1. cubic zinc blende Zn0.67Mg0.33O with Se replacing 2.08% of the anions, fully relaxed, single Zn32Mg16O47Se SQS: HSE06 on r2SCAN+rVV10 geometries (remark: not checked against measurements) ΔEv relative to wurtzite (anion alignment) 0.06 eV, CBM offset from the wurtzite phase with alignment at the anions -0.12 eV
2. layered hexagonal AlN with its layers held flat and As on 2.08% of the anion sites, unstrained Al48N47As supercell: HSE06 on r2SCAN+rVV10 geometries (remark: not checked against measurements) ΔEv relative to wurtzite (anion alignment) 0.50 eV, CBM offset from the wurtzite phase with alignment at the anions 0.30 eV
3. GaN in the flat-layer P6_3/mmc-type hexagonal structure (planarity imposed), with Li on 4.17% and Hf on 8.33% of cation sites, fully relaxed, single Ga42Hf4Li2N48 SQS: HSE06 on r2SCAN+rVV10 geometries (remark: not checked against measurements) ΔEv relative to wurtzite (anion alignment) 0.29 eV, CBM offset from the wurtzite phase with alignment at the anions -0.03 eV
4. cubic (B1) Al0.67Sc0.33N with 8.33% cation-site Zn and 8.33% anion-site O substitution, fully relaxed, single Al28Sc16Zn4N44O4 SQS: HSE06 on r2SCAN+rVV10 geometries (remark: not checked against measurements) ΔEv relative to wurtzite (anion alignment) 0.77 eV, CBM offset from the wurtzite phase with alignment at the anions -0.67 eV